First-principles data

1. rhombohedral AsSb3 (space group R-3m, rhombohedral): r2SCAN+rVV10 resistivity times mean free path along worst axis 10.5 ×10⁻¹⁶ Ω m²
2. Zr5Ga2C3 (space group R-3m): r²SCAN resistivity times mean free path along worst axis 91.1 ×10⁻¹⁶ Ω m²
3. monoclinic titanium diarsenide (space group C2/m, monoclinic): r²SCAN resistivity times mean free path along worst axis 38.8 ×10⁻¹⁶ Ω m²
4. orthorhombic Al4LaSc3 (space group Pmma, orthorhombic): r²SCAN resistivity times mean free path along worst axis 28.4 ×10⁻¹⁶ Ω m²